DFT results

When a WSSe/WSSe bilayer whose lower layer has its Se side up and upper layer its Se side down (S-W-Se then Se-W-S from the bottom), sliding from AbA BcB to AbA CaC (biaxially strained by -4%, stacking written from the bottom layer up, anion sites capitalized) is calculated with rev-vdW-DF2 (remark: not checked against measurements), the in-plane lattice constant held at that of the equally strained single layer is 3.104 Å, the shift in the vacuum electrostatic potential step, Δ(V_above − V_below) is 45.3 mV, the switchable 2D polarisation (half the magnitude of the change in vertical dipole per unit area) is 0.201 pC/m, the 2D elastic stiffness constant C11 of the monolayer is 187.7 N/m and the 2D elastic stiffness constant C12 of the monolayer is 34.6 N/m.
We ran GGA-PBEsol on a CuInP2S6-type monolayer of AgBiP2S6 (P up, relaxed from a polar starting geometry) (remark: not checked against measurements) and found that its lattice constant a is 6.313 Å, its thickness measured from the bottom atomic plane to the top atomic plane is 3.40 Å, its 2D sheet polarization normal to the plane (positive toward the top) is 0.900 pC/m and its electric potential of the vacuum above relative to the vacuum below is 0.101 V.